Simulation summary

At the r2SCAN+rVV10 level, Sr adatom on a free-standing 1T-SnS₂ monolayer containing a single top-layer S vacancy (adsorption minimum, atom coming from beneath the sheet) (remark: this method missed its lab check) shows a height relative to the layer mid-plane (negative below) of -3.41 angstrom. According to HSE06 on r2SCAN geometries, a Zn atom (bonded to 5 O; 3.86 Å from the defect) at an O vacancy (charge +2; the missing O was bonded to 2 In and 1 Zn; nearest metals Zn at 2.0 Å, In at 2.0 Å, In at 2.6 Å, Ga at 3.1 Å and Ga at 3.2 Å) in amorphous InGaZnO4 (cooled at 270 K/ps) (remark: such values missed their lab check; a learned potential made the glass) has a ⁶⁷Zn quadrupolar coupling constant C_Q of 31.0 MHz. According to GGA-PBEsol, a 6-atom Ti cluster on α-cristobalite SiO₂(101) at 4.9 F nm⁻² (minimum-energy configuration found, non-reacted with the surface) (remark: the same calculation in r2SCAN+rVV10 missed its lab check; an atom lies within the surface; rests on an intact structure that is metastable against reacting with the surface) has an Eb/n relative to isolated adatoms (positive = attractive) of 3.58 eV, a dissociation energy for loss of one atom as an isolated adatom of 4.77 eV, an excess energy per atom relative to the bulk metal of 2.01 eV, an average binding energy per atom of the supported cluster, free-atom reference (positive = bound) of 3.82 eV, a reaction energy for dissociation into adsorbed fragments of 4 and 2 atoms of 3.75 eV and a reaction energy for dissociation into adsorbed fragments of 3 and 3 atoms of 4.78 eV. According to transition-state theory on HSE06-D3(BJ)//r2SCAN+rVV10, the reaction SiH3Cl(g) → SiH2Cl* + H* (dissociative adsorption; SiH2Cl goes to the Ge atom and H to the Si atom) at the two atoms of one dimer (bare Si and bare Ge) on clean Si(001)-2×1 (2.36 nm² cell) (remark: r2SCAN+rVV10 missed its lab check on barriers) has a lg(r/s⁻¹) per free surface site, gas → TS, 1 Torr, 400 °C of 3.4, a lg(r/s⁻¹) per free surface site, gas → TS, 1 Torr, 600 °C of 3.0, a lg(r/s⁻¹) per free surface site, gas → TS, 1 Torr, 800 °C of 2.9, a lg(r/s⁻¹) per free surface site, gas → TS, 1 Torr, 1000 °C of 2.8, a log10 of the surface reaction rate constant in s⁻¹, starting from the adsorbed state, at 400 °C of 10.0 and a log10 of the surface reaction rate constant in s⁻¹, starting from the adsorbed state, at 600 °C of 10.5. According to r2SCAN-D4//ωB97X-D3(BJ), gaseous WHCl2⁻ (quintet, anion of: dichlorohydridotungsten) (remark: the triplet is spin-contaminated, so the true gap may differ much) has a spin-state splitting E_triplet − E_quintet (no ZPE) of 0.46 eV. According to r²SCAN, Mo (Im-3m) (under a constant hydrostatic pressure of 8 GPa) has a cell length a of 3.122 angstrom. As measured, Mo (bcc, Im-3m) at ambient pressure has a = 3.147 Å (298 K). According to harmonic transition-state theory on r2SCAN+rVV10//rev-vdW-DF2, RuCl₃(ads) → RuCl₂(ads) + Cl(ads) on Al-terminated RuAl(100) (remark: the same calculation in rev-vdW-DF2 missed its lab check on barriers; a bond is so stretched that an adsorbate may be little more than its pieces) has a log10 of the forward rate constant in s⁻¹ at 200 °C of 11.8, a log10 of the forward rate constant in s⁻¹ at 300 °C of 11.9 and a log10 of the forward rate constant in s⁻¹ at 400 °C of 12.0. According to r²SCAN, La,F-codoped polar orthorhombic ZrO₂ (Pca2₁) with La on 12.5% of cation sites and F on 6.25% of anion sites (σ = 0, Zr₂₈La₄O₆₀F₄ SQS (one configuration), lowest path found for P reversal of 32 f.u., no constraint on the path) (remark: not checked against measurements) has a ΔEsw (switching barrier) of 37.8 meV per formula unit. At the ωB97M-V//ωB97X-D3(BJ) level, Zn–O bond cleavage on electron attachment to gas-phase ZnO giving O⁻ and neutral Zn (remark: not checked against measurements; spin-contaminated; the neutral has a lower form) shows a thermochemical onset at 0 K of -0.36 eV. According to B2GP-PLYP-D3(BJ)//ωB97X-D3(BJ), the gas-phase dissociative electron attachment e⁻ + SiMeCl2 → SiCl2⁻ + CH3 (remark: not checked against measurements) has a thermochemical onset at 0 K of 0.86 eV. According to rev-vdW-DF2//r2SCAN+rVV10, the reaction Sc* + 3 F* → Sc vacancy + ScF3(g) at a top Sc atom (originally bonded to 5 F) on fivefold-coordinated site on ScF₃(100) (in-plane supercell area: 1.62 nm2) (remark: not checked against measurements; the vacancy's form may be peculiar to r2SCAN+rVV10) has an etch product desorption energy of 5.05 eV. At the r2SCAN+rVV10 level, a free-standing (101) film of 6 cation layers cut from rutile (P42/mnm) GeO2 (2×1 cell, with 1 NH3 taken up on each face per 46 Å² cell) (remark: not checked against measurements) shows a surface stress along the 8.81 Å cell edge (tensile positive) of 2.30 N/m, a surface stress ⊥ 8.81 Å cell edge (+ tensile, − compressive) of 2.96 N/m and a shear surface stress abs(f12) (axis 1 along the 8.81 Å lattice vector) of 0.27 N/m. At the HSE06 level, Sb on Ge's site next to a vacancy of Ge in diamond-cubic Ge (Fd-3m) (net spin 1 μB at charge -2 and 0 μB at charge -3) (remark: less sure for a partly filled level; depends on the cell's size; such values missed their lab check) shows a reorganisation energy λ for q = -2, starting at the q = -3 equilibrium geometry of 0.04 eV, a Huang-Rhys parameter for charge state -2, from the relaxed geometry of charge state -3 of 3.3, an effective phonon energy ħΩ in charge state -2, along the -2/-3 configuration coordinate of 13 meV, a reorganisation energy λ for q = -3, starting at the q = -2 equilibrium geometry of 0.05 eV, a Huang-Rhys parameter for charge state -3, from the relaxed geometry of charge state -2 of 3.6 and an effective phonon energy ħΩ in charge state -3, along the -2/-3 configuration coordinate of 14 meV. According to ωB97M(2)//PBE0-D3(BJ), the gas-phase reaction SiCl3I → SiCl3 + I has a ΔH_298K of reaction of 304.5 kJ mol⁻¹. According to r2SCAN+rVV10//rev-vdW-DF2, P-adatom-covered hexagonal MoSi₂(10-11) (Si-terminated) (periodic surface cell of 1.07 square nanometres) (remark: not checked against measurements; the surface itself rearranges) has an average formation energy per adsorbate at a coverage of 7.5 nm⁻², relative to gas-phase PH₃ and H₂ of -0.83 eV, an average formation energy per adsorbate at a coverage of 9.4 nm⁻², relative to gas-phase PH₃ and H₂ of -0.72 eV, an average formation energy per adsorbate at a coverage of 11.2 nm⁻², relative to gas-phase PH₃ and H₂ of -0.62 eV, an average formation energy per adsorbate at a coverage of 13.1 nm⁻², relative to gas-phase PH₃ and H₂ of -0.49 eV and an average formation energy per adsorbate at a coverage of 15.0 nm⁻², relative to gas-phase PH₃ and H₂ of -0.37 eV. According to GGA-PBEsol, a 2-atom Ti cluster on a free monolayer of MoS2, with one top S in 16 missing (lowest form found, unreacted with the surface) (remark: the same calculation in r2SCAN+rVV10 missed its lab check; each separated part has a vacancy of its own; rests on an intact structure that is metastable against reacting with the surface; the flat form isn't level) has an Eb/n relative to isolated adatoms (positive = attractive) of -1.10 eV and a dissociation energy for loss of one atom as an isolated adatom of -2.20 eV. According to HSE06 on r2SCAN geometries, an O atom (bonded to 1 In, 1 Ga and 1 Zn; 1.65 Å from the defect) at interstitial H (charge -1; as a hydroxyl; nearest metals Ga at 2.4 Å, Zn at 2.4 Å, Zn at 2.6 Å, Zn at 2.7 Å and Zn at 2.9 Å) in amorphous In-Ga-Zn oxide (In:Ga:Zn = 2:1:2) (remark: such values missed their lab check; a learned potential made the glass; metals trap two of the electrons, and in HSE06 such forms are almost never as stable as charge +1; includes a lasting rearrangement of the glass) has a C_Q(¹⁷O) of 4.63 MHz. According to HSE06, the Ni_La defect in hexagonal La₂O₃ (lowest-energy structure taken separately for each charge) (remark: the supercell may bias an open shell's anisotropy; not checked against measurements) has a lowest principal elastic dipole moment at charge 0 (positive sign: defect expands the lattice) of -7.8 eV, a second-largest principal component of the elastic dipole tensor for charge state 0 (positive if the defect expands the lattice) of -7.7 eV and a P1 in the 0 charge state (elastic dipole principal values ordered P1 ≥ P2 ≥ P3, positive for dilatation of the crystal) of 1.8 eV. According to LC-ωPBE-D3(BJ)/SMD//B3LYP-D4, the aqueous cleavage of the Si-Si bond of Si(OH)3-SiH2CH3 (a cluster model of carbon-doped silicon) by OH⁻ (3 further explicit waters, etchant at 1 mol/L, associative path) (remark: this method missed its lab check; B3LYP-D4 and ωB97M-V disagree, so the saddle may be misplaced) has a Gibbs energy of activation at 25 °C taken as the largest increase from the reactants or any preceding minimum of 62.8 kJ mol⁻¹ and a log10 k (Eyring, per bond, k in s⁻¹, 25 °C, 1 M etchant) of 1.8. At the HSE06 (relaxed in HSE06) level, interstitial H in amorphous In-Ga-Zn oxide (In:Ga:Zn = 3:1:2) (168-atom sample no. 6, Fermi level at the conduction band minimum, against ½H2) (remark: a learned potential made the glass; the activation energy is too high, to judge by measurements; the highest saddle's energy is only estimated; corrected for the glass's own relaxation) shows an E_form,min + E_mig (long-range), charge +1 of 0.01 eV. At the r2SCAN with semicore states level, a Ga atom (bonded to 5 O at 1.84 to 2.22 Å) in amorphous phase of In-Ga-Zn-O with 1:2:1 cation stoichiometry (sample 3, generated by quenching, no defect introduced) (remark: such values missed their lab check; a learned potential made the glass) shows a ⁷¹Ga QCC (C_Q) of 19.6 MHz. According to r²SCAN, C (#227) (under [110] uniaxial compressive stress) has a small-strain Young's modulus of 1196 GPa. According to HSE06, a vacancy of Ga in wurtzite GaN (P63mc) (charge -2, spin 1/2, about Cs symmetry, nucleus: N with 3 Ga at 1.84 to 1.85 Å, 3.53 Å from the atom with the most spin, mean of 3 alike) has a Np↑ − Np↓ in the atom's PAW sphere of 0.014 electrons. At the RPBE on rescaled r2SCAN geometries level, a freestanding 0.94 nm (110) film of Ta (#229) (4 monolayers) (remark: not checked against measurements) shows an energy per atom relative to the bulk crystal at 0 K of 0.542 eV atom⁻¹ and a surface excess energy based on nominal area at 0 K of 2.20 J/m^2. At the LDA level, Hf₀.₂₅Zr₀.₇₅O₂:Ce (Pca2₁, Ce on 3.12% of cation sites) (stress-free, one Zr₂₄Hf₇CeO₆₄ SQS, monodomain, 1 = long axis, 3 = polarization direction with fluorite as the nonpolar reference) (remark: not checked against measurements) shows a stiffness tensor element c44 of 88 GPa, a stiffness tensor element c55 of 93 GPa and a stiffness tensor element c66 of 130 GPa. According to transition-state theory with Eckart tunneling on r2SCAN-D4//ωB97X-D3(BJ), the bimolecular gas-phase exchange Nb(CH₃)₃Cl₂ + AlH₃ → NbH(CH₃)₂Cl₂ + AlH₂(CH₃) (remark: not checked against measurements; overstated, as the saddle lies below the reactants) has a base-10 logarithm of the limiting high-pressure rate constant k∞ in cm³ molecule⁻¹ s⁻¹ at 100 °C of -9.4, a base-10 logarithm of the limiting high-pressure rate constant k∞ in cm³ molecule⁻¹ s⁻¹ at 200 °C of -9.4, a base-10 logarithm of the limiting high-pressure rate constant k∞ in cm³ molecule⁻¹ s⁻¹ at 300 °C of -9.5 and a base-10 logarithm of the limiting high-pressure rate constant k∞ in cm³ molecule⁻¹ s⁻¹ at 400 °C of -9.9. According to r2SCAN on r2SCAN+rVV10 geometries, an isolated MgO(100) slab of 7 cation planes built from the B1 (Fm-3m) phase (3×3 cell, bare, doped with 1 Ca for Mg per 79 Å² cell, dopants in the outermost cation layer) (remark: the same calculation in r2SCAN+rVV10 missed its lab check) has a segregation energy from the film's middle (negative if favorable) of -1.123 eV per Ca. According to rev-vdW-DF2, an adlayer of iPr-amd on Ni(111) (1.32 nm² cell, iPr-amd: N,N'-diisopropylacetamidinate) (remark: the surface itself rearranges; at best metastable in rev-vdW-DF2; a forced packing, past saturation) has a work function Φ at 3.0 nm⁻² of 3.61 eV and a mean atoms-in-molecules (Bader) net charge per adsorbate at 3.0 per square nanometre of -0.48 e. According to rev-vdW-DF2, RuC (P-6m2) (remark: has imaginary modes) has a shortest C-C interatomic distance of 2.674 angstrom, a minimum C-Ru distance of 2.149 angstrom and a shortest Ru-Ru interatomic distance of 2.674 angstrom. According to a collision-limit estimate on ωB97M(2)//PBE0-D3(BJ), the gas-phase reaction AlCl2(OEt) → AlCl2 + OEt (remark: not checked against measurements) has an upper-limit estimate of log10(k∞ / s⁻¹) at T = 200 °C of -32.8, an upper-limit estimate of log10(k∞ / s⁻¹) at T = 300 °C of -23.7 and an upper-limit estimate of log10(k∞ / s⁻¹) at T = 400 °C of -17.3. At the PBE0-D3(BJ)/SMD//B3LYP-D4 level, the aqueous cleavage of the Si-Si bond of SiH2(SiH3)-SiH3 (a cluster model of silicon) by F⁻ (no further explicit waters, etchant at 1 mol/L) (remark: this method missed its lab check; with so few waters the separated reactants lie too high, so the etchant seems too reactive) shows a ΔG of the reactant complex vs. separated reactants (25 °C) of 16.5 kJ mol⁻¹ and a product-complex free energy at 25 °C, referenced to the free reactants of 24.7 kJ mol⁻¹. At the RPBE on rescaled r2SCAN geometries level, interstitial F in OsAl (Pm-3m) (under 1 bar each of HF and H2, if no compound forms) (remark: not checked against measurements) shows a log₁₀ solubility of F (F/host atomic ratio) at 100 °C of -61.1, a log₁₀ solubility of F (F/host atomic ratio) at 400 °C of -35.6 and a log₁₀ solubility of F (F/host atomic ratio) at 800 °C of -23.7.